* Li4MnV3O8 [#12]: r²SCAN+U mean electron mass 4.50 m_e